Formula	Space group	Functional	Remark	Result
Rb2LiIrBr6	P-3m1	HSE	doubtful	hole mass (harmonic mean over directions) 2.138 m_e
Mg2Cd2TeS3	Cm	HSE	doubtful	hole mass (harmonic mean over directions) 0.508 m_e
LiYPdGe	F-43m	BEEF-vdW	-	hole mass (harmonic mean over directions) 0.223 m_e; shear modulus (Hill average) 33.82 GPa; Young's modulus (Hill average) 89.37 GPa; elastic constant C11 109.5 GPa; elastic constant C12 70.17 GPa
In2Al3GaP6	P1	GGA-PBEsol	-	hole mass (harmonic mean over directions) 0.268 m_e; shear modulus (Hill average) 41.72 GPa; Young's modulus (Hill average) 106.5 GPa; highest zone-centre vibration of the computed cell 439.8 cm⁻¹; energy of mixing from InAl2P3 and InGa2P3 in the Cc structure 0.816 meV/atom; Poisson's ratio (Hill average) 0.277
Ca2ZnWO6	I4/m	r²SCAN	-	hole mass (harmonic mean over directions) 0.739 m_e
Be2SSe	I-42d	r²SCAN	-	hole mass (harmonic mean over directions) 0.570 m_e; shear modulus (Hill average) 62.46 GPa; Young's modulus (Hill average) 151.7 GPa; elastic constant C11 148.5 GPa; elastic constant C12 58.38 GPa
BaBi2O4	R-3m	r2SCAN+D3(BJ)	-	hole mass (harmonic mean over directions) 1.268 m_e
RbSnInBr5Cl	P1	HISS	doubtful: the cells may differ in a second way, such as a distortion that only some of them made, so their differences needn't come from the stated change	hole mass (harmonic mean over directions) 3.217 m_e; highest zone-centre vibration of the computed cell 258.5 cm⁻¹
Na2InAlS4	I-4	r2SCAN+SOC	-	hole mass (harmonic mean over directions) 0.813 m_e
AcLaTl2Se4	P2/m	GGA-PBEsol	-	hole mass (harmonic mean over directions) 0.302 m_e; shear modulus (Hill average) 19.88 GPa; Young's modulus (Hill average) 50.98 GPa; Poisson's ratio (Hill average) 0.283; longitudinal speed of sound in a polycrystal 3.038 km/s; transverse speed of sound in a polycrystal 1.673 km/s
Ba2CdIn2O6	C2/m	BEEF-vdW	doubtful	hole mass (harmonic mean over directions) 3.237 m_e
Mg3CdO4	P3m1	vdW-DF3-opt1	-	hole mass (harmonic mean over directions) 1.157 m_e
Bi3SbTe4S2	Pm	r2SCAN+D3(BJ)	-	hole mass (harmonic mean over directions) 0.192 m_e; highest zone-centre vibration of the computed cell 206.9 cm⁻¹; energy of mixing from Bi2Te2S and Sb2Te2S in the R-3m structure 1.591 meV/atom
CuHg2BS4	I-4	r²SCAN	-	hole mass (harmonic mean over directions) 0.249 m_e
NaPdO6Br	P312	r²SCAN	doubtful: two programs disagree under PBEsol	hole mass (harmonic mean over directions) 8.642 m_e
In2GaAlSb4	Cm	MVS	-	hole mass (harmonic mean over directions) 0.191 m_e
aluminium monoxycarbide	P-4m2	TM	-	hole mass (harmonic mean over directions) 0.707 m_e
lithium magnesium borate	P-1	GGA-PBEsol	-	hole mass (harmonic mean over directions) 2.369 m_e; shear modulus (Hill average) 48.48 GPa; Young's modulus (Hill average) 124.2 GPa; Poisson's ratio (Hill average) 0.281; longitudinal speed of sound in a polycrystal 7.801 km/s
In3Ga3Al2As8	R3m	r²SCAN	-	hole mass (harmonic mean over directions) 0.147 m_e
YScSbAsO8	I-4m2	GGA-PBEsol	doubtful	hole mass (harmonic mean over directions) 1.693 m_e
Ca2SnSe3	P-3m1	OFR2	-	hole mass (harmonic mean over directions) 0.367 m_e
OsTeSe	Pmn21	mTASK	-	hole mass (harmonic mean over directions) 0.723 m_e
Rb2TlNO4	Imm2	r²SCAN	doubtful	hole mass (harmonic mean over directions) 2.234 m_e
Pb5GeTe6	C2/m	DFT-LDA	doubtful	hole mass (harmonic mean over directions) 0.086 m_e
SrCaCdTeO6	Cm	GGA-PBEsol	-	hole mass (harmonic mean over directions) 1.378 m_e
Fr2MnCl6	Fm-3m	GGA-PBEsol	doubtful	hole mass (harmonic mean over directions) 2.684 m_e
Cd4ZnSe5	I-4m2	TASK	-	hole mass (harmonic mean over directions) 0.350 m_e
TiSiC2	P63mc	LAK	-	hole mass (harmonic mean over directions) 0.735 m_e
YMoN3	P21/m	GGA-PBEsol	doubtful	hole mass (harmonic mean over directions) 0.720 m_e
NaAuPbTe2	P2/c	N12	-	hole mass (harmonic mean over directions) 0.486 m_e
K2PdH6	Fm-3m	DFT-LDA	doubtful	hole mass (harmonic mean over directions) 2.237 m_e
Cu2Ga2SSe3	C2	AM05	-	hole mass (harmonic mean over directions) 0.173 m_e